First-principles data

## ScRhCl$_{6}$ (space group C2, #5)
r2SCAN+rVV10 results
effective mass of holes at 3° to the c-axis: 2.4 mₑ
hole eff. mass (3° from bc-plane normal): 3.5 mₑ
b-axis hole mass m$_{h}$,b: 7.9 mₑ

## Cs$_{2}$Rb$_{3}$InCl$_{6}$ (space group C2/m, #12)
r2SCAN+rVV10 results
b-axis hole mass m$_{h}$,b: 5.5 mₑ
effective mass of holes at 8° to the c-axis: 10 mₑ
hole eff. mass (8° from bc-plane normal): 30 mₑ

## FePaGe$_{2}$O$_{8}$ (space group I$\bar{4}$m2, #119)
r2SCAN+U results
in-plane (ab) hole effective mass: 1.7 mₑ
effective mass of holes in the c direction: 6.6 mₑ

## KAgVBr$_{6}$ (space group C2, #5)
r2SCAN+U+rVV10 results
b-axis hole mass m$_{h}$,b: 1.7 mₑ
effective hole mass parallel to a: 8.5 mₑ

## OsICl6 (space group C2/m)
r2SCAN+rVV10 results
effective mass of holes at 11° to the c-axis: 1.1 mₑ
b-axis hole mass m$_{h}$,b: 1.5 mₑ
hole eff. mass (11° from bc-plane normal): 1.7 mₑ

## K6Fe3Br14 (space group P1)
r2SCAN+U+rVV10 results
effective hole mass parallel to a: 5.5 mₑ

## Cs$_{4}$NpF$_{10}$ (space group I4/m, #87)
r2SCAN results
effective mass of holes in the c direction: 17 mₑ

## Rb$_{2}$GeW$_{3}$O$_{12}$ (space group C2, #5)
r2SCAN results
effective hole mass along a direction 16° from the a axis: 1.6 mₑ
effective hole mass along a direction tilted 16° from the normal to the a–b plane: 3.5 mₑ
b-axis hole mass m$_{h}$,b: 4.4 mₑ

## Sr$_{7}$NbSi$_{2}$N$_{9}$ (space group P2$_{1}$/m, #11)
r2SCAN results
b-axis hole mass m$_{h}$,b: 0.66 mₑ
effective mass of holes in a direction inclined at 2° to [10$\bar{1}$]: 0.80 mₑ
effective mass of holes in a direction inclined at 20° to [101]: 7.8 mₑ

## K$_{4}$NdDy$_{3}$Te$_{8}$ (space group R$\bar{3}$m, #166)
r2SCAN+rVV10 results
in-plane (ab) hole effective mass: 0.37 mₑ
effective mass of holes in the c direction: 2.2 mₑ

## AuRhF$_{6}$ (space group R$\bar{3}$, #148)
r2SCAN results
in-plane (ab) hole effective mass: 2.9 mₑ
effective mass of holes in the c direction: 2.4 mₑ

## CaTiWO6 (space group P-31c)
r2SCAN results
in-plane (ab) hole effective mass: 3.9 mₑ
effective mass of holes in the c direction: 2.5 mₑ